Computed values

r2SCAN+rVV10//rev-vdW-DF2 gives the elementary step Ni(CH2CHCH2)2* → Ni(CH2CHCH2)(CH2CHCH)* + H* on the Ni-terminated (100) surface of δ-Ni2Si (axes b < a < c) (remark: the same calculation in rev-vdW-DF2 missed its lab check) an activation barrier relative to the adsorbed reactant of 0.59 eV and an E_TS relative to the gas-phase reactant of -2.61 eV.
DD-r2SCAN predicts that As on O's site in α-quartz SiO2 [P3221] (net spin 1 μB at charge +2 and 0 μB at charge +1, in a metastable form at charge +1) (remark: it has rearranged away from the named sites; a lower electronic state was found; a lower state was found; such values missed their lab check) has a PL FWHM (0 K, electron capture, initial charge +2) of 0.61 eV and a FWHM at 0 K of the luminescence from hole capture by a centre of charge +1 of 0.59 eV.
ωB97M-V//ωB97X-D3(BJ) predicts that the gas-phase dissociation EtCOMe → CH3CH2C(O)CH2 + H (parent molecule: 2-butanone) (remark: not checked against measurements) has a bond dissociation energy (BDE) at 0 K of 4.07 eV.
DD-PBE0 on HSE06 geometries gives the point defect Cu_{In} in bixbyite In2O3 [Ia-3] (charge 0, spin 1, on the In site with 6 O at a mean 2.18 Å, about S6 symmetry, nucleus: O with 4 In at 2.14 to 2.21 Å, 4.52 Å from the atom with the most spin, mean of 6 alike) an isotropic hyperfine parameter a for ¹⁷O of -0.55 MHz, a ¹⁷O anisotropic hfi parameter (A∥ − a)/2 of -0.76 MHz, a ¹⁷O NQCC of 1.27 MHz and a spin density integrated over the atom's Voronoi cell of 0.007 electrons.
r2SCAN gives an In atom (neighbours O at 2.13, 2.19, 2.21 and 2.33 Å; H at 1.80 Å; nearest metal Zn at 3.07 Å; 1.8 Å from the defect) at interstitial H (charge -1; as H on metal; nearest metals In at 1.8 Å, In at 2.0 Å, Zn at 3.0 Å, Zn at 3.0 Å and Zn at 3.2 Å) in amorphous In-Ga-Zn oxide (In:Ga:Zn = 1:1:4) (remark: not checked against measurements; a learned potential made the glass; usually not the lowest form at this charge; includes a lasting rearrangement of the glass; without the cell's charged background, about 0.2 eV higher per unit of positive charge; with the core hole its sign may differ) an initial-state In 1s core-level binding energy shift relative to the In average in the defect-free film of 0.44 eV and an initial-state contribution to the In 1s binding energy shift, referenced to the same atom with no defect present of 0.05 eV.
transition-state theory on optB88-vdW//r2SCAN+rVV10 predicts that tricarbonyl(trimethylenemethane)ruthenium adsorbed on Si(100)-(2×1) with H-Si-Si-H surface dimers (one H per dimer atom) (1.18 nm² periodic slab model) (remark: not checked against measurements) has a 150 °C rate constant for desorption as the intact molecule, as log10(k/s⁻¹) of 12.1 and a 250 °C rate constant for desorption as the intact molecule, as log10(k/s⁻¹) of 13.0.
r2SCAN+rVV10 gives the reaction O-H* + MoO2Cl2 → O-MoO2Cl* + HCl (first ligand exchange) on AlN(10-10) with adsorbed OH (one per top Al) and H (one per top N) (0.93 nm² simulation cell) (remark: not checked against measurements) a pre-reaction adsorption energy, negative when bound of -1.59 eV, an overall reaction energy, from separated reactants to separated products of -0.47 eV, an energy of the separated products relative to the separated reactants, at the best site found of -0.52 eV, a ΔE_rxn from the separated reactants to the adsorbed products, prior to desorption of -0.78 eV and an energy of desorption of the gaseous product of 0.32 eV.
r2SCAN predicts that Ar_{i} migration in zincblende SiC (path: the lowest for long-range travel, charge 0) (remark: not checked against measurements) has a migration barrier at a hydrostatic volumetric strain of -1.5% of 1.741 eV, a migration barrier at a hydrostatic volumetric strain of +1.5% of 1.610 eV, a migration energy at -2% biaxial strain in the (001) plane for the most favorable orientation of 1.803 eV, a migration energy at +2% biaxial strain in the (001) plane for the most favorable orientation of 1.550 eV, a diffusion barrier for the most favourable orientation under uniaxial [110] loading, strain -1% of 1.748 eV and a diffusion barrier for the most favourable orientation under uniaxial [110] loading, strain +1% of 1.648 eV.
r2SCAN+rVV10 with PBEsol's Born charges and ε∞ predicts that Ruddlesden-Popper-type Ba2SnO4 (stress-free, space group I4/mmm, the ideal Ruddlesden-Popper cell's axes a ≤ b, single domain at 0 K and fixed strain) has a static dielectric constant along a of 19.2, an ε_b(0) of 19.2 and an ε_c(0) of 13.0.
transition-state theory on r2SCAN+rVV10 gives the reaction [C2H3O2]* + Ru(tmm)(CO)3 → [C2H3O2]Ru(tmm)(CO)2* + CO (Ru(tmm)(CO)3 = tricarbonyl(trimethylenemethane)ruthenium) at a full inhibitor layer of acetic acid (bound by AcOH + OH* → C2H3O2* + H2O; 3.8 per nm²) on disordered RuO2 layer on Ru(0001), with 3.8 OH per nm² (a model of ruthenium's native oxide) (1.57 nm² cell, gas at 10 Pa) (remark: not checked against measurements; an unconfirmed saddle; one patch of a glass that a learned potential made; with estimated vibrations) a log10 of the prefactor of the reaction from the adsorbed state in s⁻¹ at 250 °C of 12.4 and a log10 of the forward rate constant from the adsorbed state (s⁻¹) at 250 °C of -6.1.
HSE06 on r2SCAN geometries gives an O atom (bonded to 2 In and 1 Ga; 2.63 Å from the defect) at interstitial H (charge -1; as H on metal; nearest metals Zn at 1.6 Å, In at 1.9 Å, In at 3.0 Å, Zn at 3.3 Å and Zn at 3.3 Å) in amorphous In-Ga-Zn oxide (In:Ga:Zn = 2:2:1) (remark: such values missed their lab check; a learned potential made the glass; usually not the lowest form at this charge; includes a lasting rearrangement of the glass) a C_Q(¹⁷O) of 4.36 MHz.
r2SCAN+rVV10 predicts that a free-standing (01-11) film of 4 cation layers cut from hexagonal (P-3m1) La2O3 (indices based on a 3.9 × 3.9 × 6.1 Å unit cell, bare surfaces) (remark: not checked against measurements) has an interlayer spacing between cation layers 1 and 2 (numbered from the surface, averaged over both faces) of 2.920 Å and an interlayer spacing between cation layers 2 and 3 (numbered from the surface, averaged over both faces) of 3.014 Å.